Calculated properties

At the r²SCAN level, Ge2SSe3 (C2) (+1.2% biaxial strain parallel to (001)) (remark: doubtful) shows a hole eff. mass (directional harmonic avg.) of 0.575 m₀.

At the EAM (force field) level, W3Mo2 (Fmmm) (-3.6% biaxial strain parallel to (100)) shows an energy difference ΔE with respect to the unstrained lattice of 69.76 meV per atom and a mean in-plane stress σ_∥ (positive = tensile) of -19.30 GPa.

According to PET-MAD-S 1.6 (machine-learned potential), Na2VNO6 (R32) has a single-crystal elastic constant C11 of 57.96 GPa, a single-crystal elastic constant C12 of 27.23 GPa, a single-crystal elastic constant C13 of 13.57 GPa, a single-crystal elastic constant C33 of 33.57 GPa and a single-crystal elastic constant C44 of 2.16 GPa.

According to PET-MAD-S 1.6 (machine-learned potential), MgZn3O4 (Amm2) (-3.6% biaxial strain in the (010) plane) has an energy difference ΔE with respect to the unstrained lattice of 21.63 meV per atom and a mean in-plane stress σ_∥ (positive = tensile) of -8.130 GPa.